Q: What does ωB97M-V/SMD//B3LYP-D4 give for the first transition state in the aqueous cleavage of the Si-O bond of Si(OSiH3)2(CH3)-OSiH3 (a cluster model of a low-k organosilicate) by H2F3⁻ (3 further explicit waters, etchant at 1 mol/L, associative path; at this point: Si-F forms)?
A: The Si(central)–O(leaving) Wiberg index is 0.71, the IAO-derived charge of the silicon center is 1.79 e, the IAO partial charge of the leaving oxygen atom is -1.00 e and the Si-F Wiberg bond order (forming bond) is 0.20.